First-principles data

* La4RhAl [F-43m]: DFT-r2SCAN magnetisation 0.042 T, spin polarisation at Fermi level 33 %